DFT results

HSE12s+SOC run on Ta6O (C2/m), +1.2% biaxial strain in the (001) plane finished: calculated electronic band gap = 0.00 eV